Simulation summary

1. Zr6N (C2/m), C substituting for N, 1 in 4: optPBE-vdW (remark: doubtful: it includes the strain energy of another functional's geometry) energy of substitution 2.20 eV
2. tavorite LiFeSO4F (P-1), Te substituting for S, 1 in 4: r2SCAN+rVV10 (remark: doubtful: it includes the strain energy of another functional's geometry) energy of substitution 2.27 eV